Nd1 Rb1 Te4 in P4/nbm, tetragonal, (001) face, atoms: as cut / r2SCAN+rVV10 (remark: 4f levels left out) / E_vac − E_VBM (semilocal DFT): 0.91 eV / CBM depth below vacuum (semi-local functional): 0.47 eV
Cu1 S1 Sc1 Te1 in P3m1, trigonal, (112̄0) face / r2SCAN+rVV10 / E_vac − E_VBM (semilocal DFT): 4.43 eV / CBM depth below vacuum (semi-local functional): 3.85 eV
C2 Mg1 O6 Tl2 in R3̄m, rhombohedral, (0001) face / r2SCAN+rVV10 (remark: the crystal distorts in a learned potential) / E_vac − E_VBM (semilocal DFT): 5.14 eV / CBM depth below vacuum (semi-local functional): 1.48 eV
Ag1 Ga1 Mg1 Te3 in C222₁, orthorhombic, (310) face / r2SCAN+rVV10 / E_vac − E_VBM (semilocal DFT): 5.42 eV / CBM depth below vacuum (semi-local functional): 4.09 eV